Simulation summary

* Ti5Ru6As, (001) film, about 13 Å thick (on the ordered crystal's own axes): HSE12s work function 4.68 eV
* Ca2LuSbO6 in R-3, (11-20) surface, 11.4 Å film: DFT-r2SCAN surface energy 1.35 J/m2
* Ag2H2OFI in P21, no. 4, neutral V(Ag) (7-fold site), 28-atom cell, from the pure elements: DFT-HSE06 (remark: doubtful: it includes the strain energy of another functional's geometry) formation energy 1.48 eV
* LaC8 in P6/mmm, no. 191: DFT-PBEsol volume 11.1 Å³/atom
* NbCoGe in F-43m, no. 216: DFT-HSE06 calculated smallest direct gap 1.999 eV
* La2CoPdC in P4/mmm, no. 123, Ag(Pd), 1 in 6: DFT (LDA) (remark: doubtful: it includes the strain energy of another functional's geometry) substitution energy 0.75 eV
* Mg2BrI3 in Pm, no. 6, neutral V(I) (site 3 of 3), 24-atom cell: DFT (LDA) net spin moment of the cell 0.952 μB, largest spin moment on one atom 0.322 μB
* Ti4Ru3Ag in Fmmm, no. 69: PET-OMat-S (machine-learned potential) formation energy -0.46 eV/atom
* Ti4RuNi3Si4 in Pm, no. 6, neutral Ru(Ti) (site 1 of 4), 24-atom cell: TM density of states within about 0.4 eV of the Fermi level 0.665 states/eV per atom
* LaAu3In4 in P4/mmm, no. 123, Cd(Au) (5-fold site), 1 in 12: DFT-r2SCAN substitution energy 0.75 eV
* stannite Cu2ZnGeSe4 in I-42m, Al substituting for Ge, 1 in 4: DFT-HSE06 (remark: doubtful) calculated widest gap near the Fermi level 0.885 eV [experimental value: undoped Cu2ZnGeSe4 (tetragonal): band gap = 1.63 eV]
* BiSb2GaSe6, neutral Se(Sb) (6-fold site) in a sheet, 20-atom cell: GAM (remark: doubtful) work function 5.34 eV
* Cd4ZnS4Se in Imm2, no. 44, (010) face, 8.1 Å film: vdW-DF-C09 ionization potential 5.75 eV
* FePdNi in I4mm, no. 107, (100) face, 6.5 Å film: DFT-HSE06 (remark: doubtful: the result may have an error that comes from the set-up or the analysis) largest spin moment on one atom 3.485 μB
* Sr3RhC3P2N in Pm, no. 6: DFT-r2SCAN density 3.666 g/cm³, mean distance to the nearest neighbour 1.927 Å, lattice constant a 9.252 Å, lattice constant b 5.667 Å, lattice constant c 9.279 Å, β of the conventional cell 117.2 °
* KCrSeTe in R3m, no. 160: DFT-PBEsol (remark: without LO-TO splitting) highest zone-center phonon 241 cm-1
* Rh2As2TeSe in P21: PET-OMAD-S (machine-learned potential) shear modulus (Hill average) 69.71 GPa, Young's modulus (Hill average) 177.6 GPa, highest zone-centre vibration of the computed cell 265.7 cm⁻¹, energy of mixing from RhAsTe and RhAsSe in the P213 structure 22.79 meV/atom, Poisson's ratio (Hill average) 0.274, longitudinal speed of sound in a polycrystal 5.153 km/s
* Sc5Co4Pd in P4/mmm: MACE-MPA-0 (machine-learned potential) shear modulus (Hill average) 51.62 GPa, Young's modulus (Hill average) 135.2 GPa, elastic constant C11 211.4 GPa, elastic constant C12 66.08 GPa, elastic constant C13 81.50 GPa, elastic constant C33 187.0 GPa
* ZrMo2 Laves phase, substitutional vanadium on the zirconium site, 1 in 8: PET-OMat-S (machine-learned potential) substitution energy 1.52 eV
* Ni2GaSi in P4/mmm, (110) surface, 3.9 Å film: DFT-r2SCAN mean distance to the nearest neighbour 2.392 Å, distance between the film's outermost nuclei 2.118 Å, shortest distance between two atoms 2.353 Å
* ScZr2Bi in Cmcm, no. 63, (110) face, 8.3 Å film: DFT-r2SCAN surface energy 1.62 J/m2
* Ge7C in Pmm2, P substituting for Ge (site 2 of 5), 7.14% P: DFT-PBEsol density of states within about 0.4 eV of the Fermi level 0.156 states/eV per atom
* Ba2TiMoO6 in Fm-3m, no. 225, neutral V(Mo), 40-atom cell: DFT-r2SCAN mean outward shift of the defect site's first shell of neighbours 0.197 Å, largest shift of a host atom 0.204 Å
* BeCd2SeTe2 in Imm2, no. 44: DFT-PBEsol bulk modulus 50 GPa